Calculated properties

* Fe<sub>4</sub>S<sub>2</sub>TeSe, isolated sheet: LDA (remark: doubtful: the cell and its end members may not have kept one structure) alloy formation energy referenced to the corresponding Fe<sub>2</sub>SSe and Fe<sub>2</sub>STe sheets -2.707 meV/atom